Simulation summary

r²SCAN+rVV10 gives the reaction Si-O + HF → Si-F + H-O of one molecule with one Si-O bond in amorphous organosilicate dielectric (SiCOH) with a CH2 bridge fraction of 0.25 (model composition Si32C16O48H32) (at one 1.63 Å bond picked as typical, with the attacked Si bonded to 4 O, and the leaving O to 2 Si at an angle of 144° to the bond) (remark: this method missed its lab check on reaction energies; the glass is a bond-switching model) an energy change on reaction, starting from the free gas and the gas-free glass (negative when favoured) of 0.50 eV.
B2GP-PLYP-D3(BJ)//ωB97X-D3(BJ) gives the gas-phase dissociative electron attachment e⁻ + B(CF3)2 → B(CF3)⁻ + CF3 (remark: not checked against measurements) a thermochemical onset at 0 K of 2.27 eV.
HSE06 predicts that V_In + 2 H near the a-HfO2/a-In3GaZn2O8 interface (3.2 Å into the amorphous In3GaZn2O8 from interface 1) (remark: one site in one model; the passivant doesn't stay bonded at the defect) has a total spin magnetisation in charge state +1 of 0.00 Bohr magnetons.
transition-state theory on rev-vdW-DF2//r²SCAN+rVV10 (no better than guessing on published processes) predicts that the initial uptake of tricarbonyl(cycloheptatriene)molybdenum after the inhibitor acetic acid (100 Pa; a full layer wherever it stays) on bare W(110) vs. amorphous Si3N4 (4.3 nm⁻² NH2, 4.3 nm⁻² NH) (precursor at 10 Pa) (remark: this method missed its lab check on sticking probabilities; first steps on ideal surfaces, not a film's selectivity; one patch of a glass that a learned potential made; the slab has a lower form; this approach missed its lab check on selectivity; uptake on Si3N4 is rough; uptake on W(110) is rough) has a base-10 logarithm of the uptake rate on W(110) relative to Si3N4 at 150 °C of -3.8, a base-10 logarithm of the uptake rate on W(110) relative to Si3N4 at 250 °C of -3.8 and a base-10 logarithm of the uptake rate on W(110) relative to Si3N4 at 350 °C of -3.8.
rev-vdW-DF2 gives CH3N(CH3)CH2C(CH3)(O)O* → CH3N(CH2)CH2C(CH3)(O)O* + H* on Cu(111) (remark: this method missed its lab check) an activation barrier relative to the adsorbed reactant of 0.92 eV.
RPBE gives Ti_Mo in bcc molybdenum (remark: the same calculation in PBEsol missed its lab check) a defect relaxation volume of -0.1 Å^3, a dE_f/dε for biaxial strain in the (110) plane, tension positive of 1 meV/% and a slope of defect formation energy vs. axial tensile strain, uniaxial stress in the [100] direction of 0 meV/%.
LDA gives wurtzite-phase Al0.83Sc0.17N in which 2.08% vacancies on the cation sublattice are compensated by 2.08% vacancies on the nitrogen sublattice (stress-free, one quasi-random Al39Sc8N47 cell, single domain) an elastic stiffness C11 of 318 GPa, an elastic stiffness C12 of 145 GPa, an elastic stiffness C13 of 118 GPa, an elastic stiffness C33 of 229 GPa and an elastic stiffness C44 of 97 GPa.
PBEsol (partly with r²SCAN force constants) + T-matrix and Boltzmann transport gives N_O in cassiterite (stannic oxide) (neutral, 1 unpaired electron, 1e20 defects/cm³, 300 K, relaxation-time approximation) (remark: the same calculation in r2SCAN missed its lab check; leaves out scattering by the defect's spin or reorientation) an upper cutoff frequency for 50% of the cumulative phonon thermal conductivity of 2.9 THz and a phonon MFP at 50% thermal conductivity accumulation of 65 nm.
scalar-relativistic r²SCAN predicts that an isolated neutral Sn–Ta atom pair (lowest electronic state found, positive if the Ta end is positive) has a dipole moment with the atoms 0.4 Å apart of 0.30 D, a dipole moment with the atoms 0.45 Å apart of 2.63 D, a dipole moment with the atoms 0.5 Å apart of 4.91 D, a dipole moment with the atoms 0.6 Å apart of 5.34 D, a dipole moment with the atoms 0.7 Å apart of 4.85 D and a dipole moment with the atoms 0.8 Å apart of 4.37 D.
PBEsol predicts that w-AlN:B with B at 8.33% of cation sites ((0001) film at +3% biaxial strain, one quasi-random Al44B4N48 cell) (remark: the same calculation in r2SCAN+rVV10 missed its lab check) has a k_t² of 16.3 %.
r²SCAN+rVV10 predicts that a freestanding HfO2 membrane with (101) faces and 5 cation layers, derived from the tetragonal P42/nmc polymorph (indexed on a 3.6 × 3.6 × 5.2 Å cell, at -1.5% biaxial strain, bare) (remark: not checked against measurements) has a layer-averaged bond length for cation layer 1 (layer 1 outermost, both faces averaged) of 2.158 Å, a layer-averaged bond length for cation layer 2 (layer 1 outermost, both faces averaged) of 2.150 Å and a layer-averaged bond length for cation layer 3 (layer 1 outermost, both faces averaged) of 2.149 Å.
LAK ΔSCF on r²SCAN geometries predicts that an O atom (of a hydroxyl; neighbours Ga at 1.85 Å (which has 4 O), Ga at 2.14 Å (5 O); H at 0.992 Å; 0.99 Å from the defect) at interstitial H (charge +1; as a hydroxyl; nearest metals Ga at 2.3 Å, Ga at 2.6 Å, In at 2.8 Å, In at 3.1 Å and In at 3.1 Å) in a-InGaZnO4 (cooling rate 3 K/ps) (remark: a learned potential made the glass; without the cell's charged background, about 0.2 eV higher per unit of positive charge) has a XPS chemical shift ΔE_b of the O 1s level relative to its mean in the defect-free film of 1.57 eV.
PBEsol on r²SCAN+rVV10 geometries gives a rutile TiO2 supercell (8 formula units) with 1 Ga and 1 V substituting for Ti atoms (lowest arrangement found, stress-free, space group P1, the ideal rutile cell's axes a ≤ b) (remark: not checked against measurements) an average BEC of Ti along a of 5.73 e, a mean Born charge of titanium in the b direction of 5.68 e, a mean Z*_cc(Ti) of 7.00 e, an average BEC of V along a of 5.09 e, a mean Born charge of vanadium in the b direction of 6.32 e and a mean Z*_cc(V) of 6.33 e.
r²SCAN+rVV10//rev-vdW-DF2 gives the reaction cyclo[C(CHC)CCCHCH]* → cyclo[CCCCHCH]* + CHC* on Al-terminated RuAl(100) (remark: not checked against measurements) a reaction energy with each species adsorbed separately of 1.38 eV.
LAK on r²SCAN geometries gives Sb-doped β-Ga2O3 (C2/m, 1.67% of Ga sites substituted, 6.3×10²⁰ cm⁻³) (periodic array of neutral dopants, site beside 6 O, at the undoped r2SCAN lattice, site symmetry m, no spin-orbit coupling) (remark: not checked against measurements; another form is close in energy, and other methods may prefer it; one dopant per cell can't show mixed charge states) a number of free carriers each dopant contributes to the host bands of 0.00.
B2GP-PLYP-D3(BJ)//ωB97X-D3(BJ) predicts that the electron-attachment-induced cleavage of vapor-phase AlHBr into neutral AlH and the atomic bromine anion (remark: not checked against measurements) has a thermochemical onset at 0 K of -0.24 eV.